amorphous SiO2 surface with 4.1 OH groups per nm², band of the Si-O stretch of O bonded to Hf and Si (mixed with the motion of the slab's own bonds; one mode per cell) at the reacting site after the step O-H* + HfCl4 → O-HfCl3* + HCl, 1.5 nm² surface cell | r²SCAN+rVV10 (remark: such values missed their lab check in r2SCAN+rVV10; one small patch, and a learned potential made the glass; the product may have lower forms) | harmonic frequency 1084 cm^-1 | harmonic band position after H → D exchange 1084 cm^-1